First-principles data

Task: estimate the r²SCAN+rVV10 result for CF4 adsorbate on the clean (111) surface of aluminum (adsorbed without dissociation, 0.91/nm²).
Answer: deformation energy of the surface 0.00 eV, molecular deformation energy on adsorption 0.00 eV, ΔE_int of the deformed adsorbate and slab -0.16 eV, non-local van der Waals contribution to the adsorption energy -0.11 eV, zero-point energy change upon adsorption (ΔZPE) 0.00 eV and highest adsorbate harmonic frequency 1242 1/cm

Q: What does r²SCAN+rVV10 give for aniline adsorbed on clean GaP(110) (adsorbed without dissociation, 0.80/nm²)?
A: The deformation energy of the surface is 0.20 eV, the molecular deformation energy on adsorption is 0.07 eV, the ΔE_int of the deformed adsorbate and slab is -1.71 eV and the non-local van der Waals contribution to the adsorption energy is -0.30 eV.

Q: What does r²SCAN+rVV10 give for CF2 adsorption on GaAs(110) bearing Ga–OH and As–H terminations, one per top atom (adsorbed without dissociation, 0.74/nm²) (remark: the surface is metastable, as it has a lower form; at best metastable, as a reacted form is lower in r2SCAN+rVV10; a bond of the surface opens)?
A: The deformation energy of the surface is 1.52 eV, the molecular deformation energy on adsorption is 0.22 eV, the ΔE_int of the deformed adsorbate and slab is -2.95 eV, the non-local van der Waals contribution to the adsorption energy is -0.21 eV, the zero-point energy change upon adsorption (ΔZPE) is 0.08 eV and the highest adsorbate harmonic frequency is 1040 1/cm.

Q: What does r²SCAN+rVV10 give for GaN(0001) with OH on three of every four top Ga atoms and H2O on the fourth, with adsorbed B2H6 (adsorbed without dissociation, 0.95/nm²) (remark: the slab has an unscreened polarization field; the surface is metastable, as it has a lower form; at best metastable, as a reacted form is lower in r2SCAN+rVV10)?
A: The deformation energy of the surface is 0.01 eV, the molecular deformation energy on adsorption is 0.00 eV, the ΔE_int of the deformed adsorbate and slab is -0.32 eV and the non-local van der Waals contribution to the adsorption energy is -0.17 eV.

Q: What does r²SCAN+rVV10 give for an acetic acid molecule adsorbed on the bare (100) surface of ZrN (adsorbed without dissociation, 0.73/nm²) (remark: at best metastable, as a reacted form is lower in r2SCAN+rVV10)?
A: The deformation energy of the surface is 1.06 eV, the molecular deformation energy on adsorption is 3.99 eV, the ΔE_int of the deformed adsorbate and slab is -6.81 eV and the non-local van der Waals contribution to the adsorption energy is -0.29 eV.

Task: estimate the r²SCAN+rVV10 result for NH2 adsorbed on hydroxylated tetragonal SrTiO3(001), SrO-ended, with 3.3 OH that bridge two Sr and 3.3 lattice OH per nm² (coverage 0.83 per nm², intact) (remark: the real surface's reconstruction is left out; the surface is metastable, as it has a lower form).
Answer: deformation energy of the surface 0.12 eV, molecular deformation energy on adsorption 0.00 eV, ΔE_int of the deformed adsorbate and slab -0.85 eV, non-local van der Waals contribution to the adsorption energy -0.12 eV, zero-point energy change upon adsorption (ΔZPE) 0.11 eV and highest adsorbate harmonic frequency 3426 1/cm

Q: What does r²SCAN+rVV10 give for Ru(EtCp)2 adsorbed on bare cubic TaN(100), distorted (adsorbed without dissociation, 0.65/nm²) (remark: a lower magnetic state wasn't used; partly dissociated, with a bond stretched by over 18%; the thin slab distorts; the surface is metastable, as it has a lower form; a bond of the surface opens)?
A: The deformation energy of the surface is 2.36 eV, the molecular deformation energy on adsorption is 6.00 eV, the ΔE_int of the deformed adsorbate and slab is -9.68 eV and the non-local van der Waals contribution to the adsorption energy is -1.08 eV.